## FeIr5 [P-62m]
r2SCAN meta-GGA results
orbital-resolved DOS at EF for Fe 3d (eV⁻¹ per Fe atom): 0.63
orbital-resolved DOS at EF for Ir 5d (eV⁻¹ per Ir atom): 1.01

## ZrFe4B [P6/mmm]
r2SCAN meta-GGA results
orbital-resolved DOS at EF for Zr 4d (eV⁻¹ per Zr atom): 0.57
orbital-resolved DOS at EF for Fe 3d (eV⁻¹ per Fe atom): 0.51
orbital-resolved DOS at EF for B 2p (eV⁻¹ per B atom): 0.21

## Sr2Pt6GeP [Pmmn]
r2SCAN meta-GGA results
orbital-resolved DOS at EF for Sr 4d (eV⁻¹ per Sr atom): 0.18
orbital-resolved DOS at EF for Pt 5d (eV⁻¹ per Pt atom): 0.37
orbital-resolved DOS at EF for Ge 4s (eV⁻¹ per Ge atom): 0.041
orbital-resolved DOS at EF for Ge 4p (eV⁻¹ per Ge atom): 0.47
orbital-resolved DOS at EF for P 3p (eV⁻¹ per P atom): 0.41

## LaPdPt [Imma]
r2SCAN meta-GGA results
orbital-resolved DOS at EF for La 5d (eV⁻¹ per La atom): 0.45
orbital-resolved DOS at EF for La 4f (eV⁻¹ per La atom): 0.071
orbital-resolved DOS at EF for Pd 4d (eV⁻¹ per Pd atom): 0.17
orbital-resolved DOS at EF for Pt 5d (eV⁻¹ per Pt atom): 0.18